La3Pd5Si (Imma), r2SCAN structure, axes a < c < b
functional: r2SCAN + spin-orbit coupling
G/A (ballistic) across (001): 0.217 ×10¹⁵ S/m²
G/A (ballistic) across (100): 0.265 ×10¹⁵ S/m²
G/A (ballistic) across (010): 0.221 ×10¹⁵ S/m²
G/A (ballistic) across (110): 0.256 ×10¹⁵ S/m²
G/A (ballistic) across (101): 0.250 ×10¹⁵ S/m²
G/A (ballistic) across (011): 0.224 ×10¹⁵ S/m²

OH adsorbed on α-cristobalite SiO2(101) with 4.9 Si-CH3 per nm², coverage 0.61 per nm², intact
functional: r2SCAN+rVV10
remark: at best metastable, as a reacted form is lower in r2SCAN+rVV10
E_def(surface): 0.03 eV
E_def(adsorbate): 0.01 eV
E_int between the deformed adsorbate and surface: -0.42 eV
nonlocal dispersion contribution to the adsorption energy: -0.11 eV
adsorption ΔZPE: 0.05 eV
highest harmonic vibrational frequency of the adsorbate: 3624 cm-1

gas-phase dissociative ionization e⁻ + WOCl4(PMe3) → WOCl3(PMe3)⁺ + Cl + 2 e⁻
functional: B2GP-PLYP-D3(BJ)//ωB97X-D3(BJ)
remark: not checked against measurements
thermodynamic threshold (T = 0 K): 9.59 eV

the reaction Ti(NH2)F2* → Ti(HF)(NH)F* on N/Ti-terminated TiN(100)
functional: optB88-vdW//rev-vdW-DF2
remark: the same calculation in rev-vdW-DF2 missed its lab check; only an estimate, as no saddle converged
forward activation barrier from the adsorbed reactant: 2.32 eV